Calculated properties

pentamolybdenum trisilicide (#140), 0.2 at% Si above stoichiometry
functional: PBEsol + dilute-defect thermodynamics
remark: the same calculation in r2SCAN missed its lab check on diffusion in compounds; a lower path may exist
Q<sub>eff</sub> for basal-plane diffusion via Mo vacancies at 300 °C, E<sub>f</sub> + E<sub>m</sub>: 5.21 eV
Q<sub>eff</sub> for basal-plane diffusion via Si vacancies at 300 °C, E<sub>f</sub> + E<sub>m</sub>: 8.27 eV
Q<sub>eff</sub> ⊥ c (300 °C, Mo antisite-vacancy pair, formation + migration): 9.29 eV
Q<sub>eff</sub> ⊥ c (300 °C, Si antisite-vacancy pair, formation + migration): 4.85 eV
Q<sub>eff</sub> for basal-plane diffusion via divacancies at 300 °C, E<sub>f</sub> + E<sub>m</sub>: 6.00 eV